Simulation summary

## HfSiO$_4$ (hafnium(IV) silicate) (space group I4$_1$/amd, No. 141), point defect Ni$_\text{Hf}$
HSE results
distance from the Ni atom to its nearest neighbour, O (charge +2): 1.79 Å
displacement of the Ni atom from the lattice site (charge +2): 0.50 Å
distance from the Ni atom to its nearest neighbour, O (charge +1): 1.92 Å
displacement of the Ni atom from the lattice site (charge +1): 0.46 Å
distance from the Ni atom to its nearest neighbour, O (charge -1): 1.98 Å
displacement of the Ni atom from the lattice site (charge -1): 0.21 Å

## ferroelectric lithium metaniobate, point defect Ni$_\text{Nb}$
DD-RSH-CAM results
distance from the Ni atom to its nearest neighbour, O (charge -5): 2.03 Å
displacement of the Ni atom from the lattice site (charge -5): 0.11 Å